Calculated properties

crystal & symmetry & system & theory & remark & result \\
\hline
surface species Al(C$_2$H$_5$)$_2$(pentane-2,4-dionato) on aluminum/nickel-terminated NiAl(110) & - & acac: acetylacetonate & rev-vdW-DF2 & this method missed its lab check on binding energies & harmonic free energy of adsorption at 10 Pa (200 °C) 0.55 eV; harmonic free energy of adsorption at 10 Pa (300 °C) 0.89 eV; harmonic free energy of adsorption at 10 Pa (400 °C) 1.23 eV \\
cobalt monoaluminide & Pm$\bar{3}$m, no. 221 & V_Co–S complex & PBEsol on rescaled r2SCAN geometries & not checked against measurements; run without spin, though r2SCAN would give the crystal moments; the small cell strains the interstitial, raising its energy & log10 of the vacancies per host atom needed to trap half of the S (100 °C) -46.4; log10 of the vacancies per host atom needed to trap half of the S (400 °C) -25.8; log10 of the vacancies per host atom needed to trap half of the S (800 °C) -16.4 \\
hydroxylated monoclinic ZrO2(-111), with 4.5 bridging OH per nm² & - & reaction HfCp2Me2 → Hf(C5H5)2Me* + Me* (HfCp2Me2 = bis(cyclopentadienyl)dimethylhafnium), 1.33 nm² cell, gas at 10 Pa & transition-state theory on rev-vdW-DF2//r2SCAN+rVV10 & this method missed its lab check on sticking probabilities; a lower path may exist; includes a rearrangement of the surface; the product can fall back, so it assumes a further step that takes 1 s; with estimated vibrations & log10 of the net rate per site in s⁻¹, ignoring competing reactions (150 °C) -3.9; log10 of the net rate per site in s⁻¹, ignoring competing reactions (250 °C) -6.1; log10 of the net rate per site in s⁻¹, ignoring competing reactions (350 °C) -7.6; log10 of the net rate per site in s⁻¹, ignoring competing reactions (450 °C) -8.6 \\
F⁻ + SeOF$_3$⁺ ion-pair channel of gas-phase SeOF$_4$ under electron impact & - & - & ωB97M-V//ωB97X-D3(BJ) & not checked against measurements & thermochemical threshold energy at 0 K 9.98 eV \\
titanium(III) nitride & Fm$\bar{3}$m, no. 225 & O randomly substituted for N, concentration 6% on the nitrogen sublattice, 2.9 per 100 sites overall & GGA-PBEsol & - & density 5.50 g/cm³; volume change from the perfect crystal with as many sites (uncertain by 0.5 points or more) 0.3 % \\
additional Mo atom in phosphosilicate glass (PSG) containing one P atom for every eight Si atoms & - & defect charge +3, energetically preferred site of each cell, arithmetic mean over cells & r²SCAN & the glass is a bond-switching model & Bader charge of Mo 2.00 e; net spin moment 3 μB \\
Si(100)-(2×1) with the dangling bond of every dimer atom saturated by one H & - & Hf atom (in C9H17HfN2; bonded to 2 N and 5 C, and to Si of the surface) of the adsorbed product of the step Si-H* + HfCp(NMe2)3 → Si-Hf(C5H5)(NMe2)2* + HNMe2, adsorbed at a surface density of 0.85 × 10¹⁴ per cm² & r2SCAN ΔSCF on r2SCAN+rVV10 geometries & not checked against measurements; the product may have lower forms; less sure for a transition metal in a compound & core-level Hf 4f7/2 binding-energy shift (relative to Hf bonded to 3 N and 5 C in gaseous HfCp(NMe2)3) -0.10 eV; initial-state part of the Hf 4f7/2 shift (relative to Hf bonded to 3 N and 5 C in gaseous HfCp(NMe2)3) 1.30 eV; final-state (screening) part of the Hf 4f7/2 shift (relative to Hf bonded to 3 N and 5 C in gaseous HfCp(NMe2)3) -1.40 eV \\
otherwise clean Ge(001)-2×1 with its in-plane lattice constant strained by −1.5% & - & reaction SiH2* → SiH* + H* (decomposition of an adsorbed fragment; the group's H moves to a surface Ge atom that is bonded to its site) bridging neighbouring atoms of two dimers in one row (Ge and Ge), surface supercell of 2.48 nm² & transition-state theory on RPBE//r2SCAN+rVV10 & r2SCAN+rVV10 missed its lab check on barriers & log10 of the rate constant of crossing the barrier in s⁻¹ (300 °C) 3.6; log10 of the rate constant of crossing the barrier in s⁻¹ (400 °C) 5.0; log10 of the rate constant of crossing the barrier in s⁻¹ (500 °C) 6.1 \\